Calculated properties

AuGaHfO3 [P21/c] was studied in DFT (r2SCAN), where its density equals 10.23 g/cm³, its energy above competing phases equals 70 meV/atom and its cohesive energy equals 5.96 eV/atom.
Within DFT (r2SCAN), LaFe4Al8 [P1] is found to have a density of 4.79 g/cm³, an energy above competing phases of 30 meV/atom, a cohesive energy of 4.25 eV/atom and a states at Fermi level of 0.42 per eV per atom.
Li2FeF4 [P-42m] was studied in r²SCAN+U, where its density equals 2.76 g/cm³ and its energy above competing phases equals 137 meV/atom.
BiRuO4 [P21] was studied in r²SCAN+rVV10, where its density equals 8.32 g/cm³ and its cohesive energy equals 4.62 eV/atom.
Cu2O(O2)(SeO3) [P-1] was studied in r²SCAN+rVV10, where its density equals 4.49 g/cm³, its energy above competing phases equals 107 meV/atom and its cohesive energy equals 3.69 eV/atom.
Within r²SCAN+rVV10, Mo3As5 [P-4n2] is found to have a density of 8.48 g/cm³, an energy above competing phases of 224 meV/atom, a cohesive energy of 4.25 eV/atom and a states at Fermi level of 0.41 per eV per atom.
Within r²SCAN+rVV10, Sc2SnSiSe6 [C2/c] is found to have a density of 4.36 g/cm³, an energy above competing phases of 27 meV/atom and a cohesive energy of 4.50 eV/atom.
Within r²SCAN+rVV10, Ge2TeS6 [C2/c] is found to have a density of 3.71 g/cm³, an energy above competing phases of 99 meV/atom and a cohesive energy of 3.40 eV/atom.
ScRhSn2 [Pbam] (treated as non-magnetic) was studied in DFT (r2SCAN), where its density equals 7.97 g/cm³, its cohesive energy equals 4.65 eV/atom and its states at Fermi level equals 0.344 per eV per atom.
YIn2N3 [Pnnm] was studied in DFT (r2SCAN), where its density equals 6.55 g/cm³, its energy above competing phases equals 220 meV/atom and its cohesive energy equals 4.38 eV/atom.
Within r²SCAN+rVV10, InAlNbSe5 [P-1] is found to have a density of 5.14 g/cm³, an energy above competing phases of 20 meV/atom, a cohesive energy of 4.22 eV/atom and a states at Fermi level of 0.11 per eV per atom.
Within r²SCAN+rVV10, Cu3Se2 [P-421m] is found to have a density of 6.79 g/cm³, a cohesive energy of 3.74 eV/atom and a states at Fermi level of 0.785 per eV per atom. Measurements on Cu3Se2 (P-421m) find a density of 6.604 g/cm³ (umangite, tetragonal, 298 K, natural mineral).